DFT results

According to r2SCAN+rVV10, monolayer SnSe in the SnS structure (at +2% strain along the zigzag axis with the other axis held, uniform polarization reversal at fixed lattice) (remark: not checked against measurements) has a switching barrier of 61.11 meV per 4-atom cell.
According to HSE06 on r2SCAN+rVV10 geometries, 2D SnS (monolayer, SnS prototype) (uniform polarization reversal at fixed lattice) (remark: not checked against measurements; not at this method's own saddle) has a switching barrier of 88.84 meV per 4-atom cell.
At the LDA level, monolayer GeS in the SnS structure (biaxial strain: +2%, polarization reversal: uniform, lattice: fixed) (remark: not checked against measurements) shows a switching barrier of 100.62 meV per 4-atom cell.
At the r2SCAN+rVV10 level, monolayer SnTe in the SnS structure (at +4% strain along the zigzag axis with the other axis held, uniform polarization reversal at fixed lattice) (remark: not checked against measurements) shows a switching barrier of 1.28 meV per 4-atom cell.